Computed values

compound  system  functional  remark  result
In-Ga-O in the amorphous phase (In:Ga at. ratio 1:5)  Ga atom (bonded to 4 O; 3.61 Å from the defect) at an O vacancy holding one H (charge -1; as H on metal; the missing O was bonded to 1 In and 2 Ga; nearest metals Ga at 1.3 Å, Ga at 1.8 Å, In at 2.4 Å, Ga at 3.1 Å and Ga at 3.6 Å)  r2SCAN meta-GGA  not checked against measurements; a learned potential made the glass; the structure isn't a minimum in HSE06; it may ionize in a larger cell; metals trap two of the electrons, and in HSE06 such forms are almost never as stable as charge +1; without the cell's charged background, about 0.2 eV higher per unit of positive charge; with the core hole its sign may differ  initial-state Ga 1s binding-energy shift (relative to its element's mean in the defect-free film) -0.37 eV; initial-state Ga 1s binding-energy shift (relative to the same atom without the defect) -0.08 eV
In-Ga-O in the amorphous phase (In:Ga at. ratio 1:2)  O atom (bonded to 2 In and 1 Ga; 2.37 Å from the defect) at an O vacancy holding two H (charge +2; as one H on metal and a hydroxyl; the missing O was bonded to 2 In and 1 Ga; nearest metals Ga at 1.9 Å, In at 2.3 Å, In at 2.4 Å, In at 3.4 Å and Ga at 3.5 Å)  r2SCAN meta-GGA  not checked against measurements; a learned potential made the glass; includes a lasting rearrangement of the glass; without the cell's charged background, about 0.2 eV higher per unit of positive charge; with the core hole its sign may differ  initial-state O 1s binding-energy shift (relative to its element's mean in the defect-free film) -0.02 eV; initial-state O 1s binding-energy shift (relative to the same atom without the defect) 0.12 eV
GaN (P63mc) with Sc on 1.39% of the Ga sites (6.1×10²⁰ cm⁻³)  periodic array of neutral dopants, at the undoped r2SCAN lattice, no spin-orbit coupling  TASK on r2SCAN geometries  not checked against measurements  dopant scattering potential for electrons (rms matrix element times cell volume, between states 0.40 Å⁻¹ apart and 0.65 eV from the band edge) 37 eV Å³
single gold atom supported on bare m-HfO2(-111)  -  transition-state theory on PBEsol with r2SCAN+rVV10's prefactor  the same calculation in r2SCAN+rVV10 missed its lab check on barriers  rate per path of hopping in the second easiest direction (25 °C) 220000 s⁻¹; rate per path of hopping in the second easiest direction (100 °C) 6.1e+06 s⁻¹; rate per path of hopping in the second easiest direction (250 °C) 2.7e+08 s⁻¹; rate per path of hopping in the second easiest direction (400 °C) 2.1e+09 s⁻¹